Compound; Symmetry; System; Functional; Remark; Result
hexagonal CuSi; #194; -; HSE06 hybrid DFT; doubtful: it includes the strain energy of another functional's geometry; enthalpy of formation 0.52 eV atom⁻¹
triclinic C9H5F3MoO3; #1; at 2 GPa; HSE06+D3(BJ); -; calculated bandgap 4.23 eV
tetragonal Sc5Sb4Te; #87; -; DFT (PBEsol); -; "DOS near E_F (about ±0.2 eV) 0.276 states/eV per atom; Hill shear modulus 40.69 GPa; Hill-averaged Young's modulus 102.8 GPa; elastic stiffness c11 154.9 GPa; elastic stiffness c12 40.15 GPa; elastic stiffness c13 21.24 GPa"
cubic SrMoS3; #221; at 4.5 GPa; r²SCAN+SOC; -; mean atomic volume 20.6 A^3/atom
triclinic C7H3ClN2O2; #2; at 1.5 GPa; DFT-LDA; doubtful; average electron effective mass 7.04 m0
tetragonal Sr2WO4; #139; +2% biaxial strain in the (100) plane; r2SCAN meta-GGA; -; "DOS near E_F (about ±0.2 eV) 0.300 states/eV per atom; strain energy 7.446 meV atom⁻¹; average in-plane stress (tensile positive) 4.234 GPa"
TiMo4Ru; C2/m; -; PET-OMat-S (machine-learned potential); without LO-TO splitting; ω_max(Γ) 279 cm-1
TiVO4; I41md; -1% uniaxial strain along [100]; HSE06 hybrid DFT; -; largest local spin magnetic moment μ_spin 1.008 μB
NbW3S3Se5; P3m1; +2% biaxial strain in the (0001) plane, other dimensions held; GFN1-xTB (tight binding); doubtful: it relaxed to a cell whose proportions differ from the given one's by over 8%; calculated bandgap 0.00 eV
cubic LaZn3O4; #223; -; SevenNet-0 (machine-learned potential); -; bulk modulus K 130 GPa
orthorhombic BaCaTi2O6; #25; +2.4% biaxial strain in the (100) plane; r2SCAN meta-GGA; -; calculated bandgap 2.85 eV
C8H14O4; P1; +1% biaxial strain in the (010) plane; r²SCAN0; -; calculated bandgap 7.87 eV
VCo3Pd2; C2/m; -; DFT (PBEsol); doubtful; mean atomic volume 12.1 A^3/atom
tetragonal Pd4Ni3Ga; #139; -; MACE-MPA-0 (machine-learned potential); -; mean atomic volume 13.6 A^3/atom
tetragonal Lu2Pd3ZnSi4; #115; -; MACE-MPA-0 (machine-learned potential); -; enthalpy of formation -0.73 eV atom⁻¹
tetragonal Y2CoPdC; #123; -1% biaxial strain in the (001) plane; r2SCAN meta-GGA; -; calculated bandgap 0.00 eV
PbHgSeTe; P3m1; -; HSE06@PBE; -; calculated bandgap 0.43 eV
trigonal Zn3STe2; #156; -; HSE06 hybrid DFT; -; "calculated smallest direct gap 1.218 eV; harmonic mean of the directional hole effective masses 0.324 m0"
orthorhombic SiS; #36; +2.25% uniaxial strain along [100], other dimensions held; HSE06+D3(BJ); doubtful: the cells may differ in a second way, such as a distortion that only some of them made, so their differences needn't come from the stated change; calculated smallest direct gap 0.772 eV
rhombohedral Mg4SSe2Te; #160; -; DFT (PBEsol); -; harmonic mean of the directional hole effective masses 0.465 m0
hexagonal Zr4ZnC2Bi; #187; -; r2SCAN meta-GGA; -; mean atomic volume 17.9 A^3/atom
C2H4P4; Cc; -; rVV10; -; average electron effective mass 0.89 m0
SnPbSSe; Pm; -; rev-vdW-DF2; -; average electron effective mass 0.20 m0
orthorhombic FePdPtAu5; #25; -; r2SCAN meta-GGA; not the ground state; enthalpy of formation 0.02 eV atom⁻¹